According to RPBE, a (11-2) slab of Pd13Ga5 (C2/m, monoclinic) (remark: on (11−2), with the saddle 0.17 eV below the gas) has a barrier to splitting gaseous O2 in RPBE of 0.00 eV. At the RPBE level, a (011) slab of NdAg6Zn6 (Immm, orthorhombic) (remark: on the Zn side of (011)) shows a barrier to splitting gaseous O2 in RPBE of 0.00 eV. At the RPBE level, a (10-11) slab of Pt3Zn2 (P-3m1, trigonal) (remark: on (10−11), nearest to Pt) shows a barrier to splitting gaseous O2 in RPBE of 0.02 eV. At the RPBE level, a (001) slab of CuGeAs2 (I-42d, tetragonal) (remark: on (001), nearest to As and Ge) shows a barrier to splitting gaseous O2 in RPBE of 0.24 eV.